Formula; Space group; System; Method; Remark; Result
Sc4CSb2; I4/mmm; Bi substituting for Sb, 1 in 10; hybrid DFT (HSE06); -; DOS within ~0.4 eV of EF 0.635 states/eV per atom
hexagonal MoP₄Ta₂W; P-6m2; -; DFT-LDA; -; DOS within ~0.4 eV of EF 0.426 states/eV per atom
tetragonal MgPdPt₄Sb; P4/mmm; -; DFT-LDA; -; DOS within ~0.4 eV of EF 0.434 states/eV per atom
lautite (CuAsS); Pnma; Br substituting for S, 1 in 8; r2SCAN-L; -; DOS within ~0.4 eV of EF 0.194 states/eV per atom
hexagonal Cr₃Nb₂Si; P6₃/mmc; Ta incorporated on the Nb sublattice, doped with 25% tantalum; hybrid DFT (HSE06); -; DOS within ~0.4 eV of EF 0.308 states/eV per atom
BaCaNi2Si2; P4mm; Lu substituting for Ba, 1 in 4; hybrid DFT (HSE06); -; DOS within ~0.4 eV of EF 0.454 states/eV per atom
BaScB2O6; R-3; -; SCAN+rVV10; -; DOS within ~0.4 eV of EF 0.441 states/eV per atom
Ti5Sn3O; P63/mcm; neutral Sn-on-Ti antisite (8-fold site), 36-atom cell; DFT (r2SCAN); -; DOS within ~0.4 eV of EF 0.656 states/eV per atom
monoclinic Co₄Fe₆NiPd; P2/m; neutral N interstitial, 24 atoms per supercell; BEEF-vdW; -; "DOS within ~0.4 eV of EF 0.918 states/eV per atom; spin polarisation near the Fermi level -58.90 %; total magnetization of the cell 46.04 μ_B; largest local spin magnetic moment μ_spin 2.773 μ_B"
rhombohedral C₅Hf₈N₃; R-3m; neutral C vacancy (site 2 of 3), 32 atoms per supercell; SCAN+rVV10; -; DOS within ~0.4 eV of EF 0.213 states/eV per atom
cubic Ag₃Sn; Pm-3m; Li incorporated on the Ag sublattice, substituted fraction x = 1/24; hybrid DFT (HSE06); doubtful; DOS within ~0.4 eV of EF 0.251 states/eV per atom
tetragonal Al₃C₄Y₅; P4/mbm; -; DFT (PBEsol); -; DOS within ~0.4 eV of EF 0.343 states/eV per atom
trigonal Ta₃W₈Zr; P3m1; -; hybrid DFT (HSE06); -; "DOS within ~0.4 eV of EF 0.474 states/eV per atom; energy of mixing ΔE_mix (reference states: TaW₂ and ZrW₂, both in space group P63/mmc) -7.323 meV/atom"
cubic SnTi₃; Pm-3m; Zr incorporated on the Sn sublattice, substituted fraction x = 1/8; r2SCAN+rVV10; -; DOS within ~0.4 eV of EF 1.262 states/eV per atom
rhombohedral Cr₇Mo₆; R-3m; Ta incorporated on the Mo sublattice (8-fold site), substituted fraction x = 1/24; rMS-RPBEl; -; DOS within ~0.4 eV of EF 1.067 states/eV per atom
cubic MoPdTiZr; F-43m; neutral Mo vacancy, 32 atoms per supercell; hybrid DFT (HSE06); -; DOS within ~0.4 eV of EF 0.509 states/eV per atom
trigonal Al₃Cu₃Pt₄; P3m1; neutral Pt vacancy (next to 5 Al, 3 Cu and 3 Pt), 30 atoms per supercell; DFT (PBEsol); -; DOS within ~0.4 eV of EF 0.380 states/eV per atom
rhombohedral BMg₂Ni₃; R-3m; neutral Mg on the Ni site, 24 atoms per supercell; mBEEF; -; DOS within ~0.4 eV of EF 0.400 states/eV per atom
monoclinic OTi₆; C2/m; Bi incorporated on the Ti sublattice, substituted fraction x = 1/24; HISS; -; DOS within ~0.4 eV of EF 0.582 states/eV per atom
Rb2NbCl6; Fm-3m; S substituting for Cl, 1 in 24; SOGGA; -; DOS within ~0.4 eV of EF 0.683 states/eV per atom
trigonal As₂Cu₂LaSr; P-3m1; Ba incorporated on the Sr sublattice, substituted fraction x = 1/4; HISS; -; DOS within ~0.4 eV of EF 0.298 states/eV per atom
Ti4MoRh11; Amm2; close pair; HSE12s; -; DOS within ~0.4 eV of EF 0.557 states/eV per atom
orthorhombic B₄NiZr; Cmmm; -; r2SCAN+rVV10; -; DOS within ~0.4 eV of EF 0.289 states/eV per atom
tetragonal FeMn₄Ni₁₅; P4/mmm; -; hybrid DFT (HSE06); -; "DOS within ~0.4 eV of EF 0.272 states/eV per atom; spin polarisation near the Fermi level -16.29 %; largest local spin magnetic moment μ_spin 3.939 μ_B"
cubic IrSn₂; Fm-3m; Bi incorporated on the Sn sublattice, substituted fraction x = 1/16; LDA (VWN); -; DOS within ~0.4 eV of EF 0.439 states/eV per atom
CsCl-type RuTi; -; -; r2SCAN+D3(BJ); -; DOS within ~0.4 eV of EF 0.247 states/eV per atom
MgRh4Zn2In; P4/mmm; neutral Mg vacancy, 32-atom cell; hybrid DFT (HSE06); doubtful; DOS within ~0.4 eV of EF 0.368 states/eV per atom
cubic Ba₄O₁₂Sn₃Sr; Im-3m; neutral O vacancy (next to 1 Sn), 40 atoms per supercell; hybrid DFT (HSE06); doubtful: a missing or small moment may come from starting with too little spin, or none; DOS within ~0.4 eV of EF 0.588 states/eV per atom
orthorhombic AgIn₂Sr; Cmcm; neutral In vacancy, 32 atoms per supercell; r2SCAN+SOC; -; DOS within ~0.4 eV of EF 0.388 states/eV per atom
trigonal Mo₃P₇Ta₂W₂; P3m1; -; DFT (r2SCAN); -; DOS within ~0.4 eV of EF 0.340 states/eV per atom
rhombohedral BiCoLa₃; R-3m; -; optPBE-vdW; -; DOS within ~0.4 eV of EF 0.954 states/eV per atom
trigonal Pt₅S₅Se₄Te; P3m1; neutral O interstitial, 45 atoms per supercell; r2SCAN+D3(BJ)-ATM; -; DOS within ~0.4 eV of EF 0.201 states/eV per atom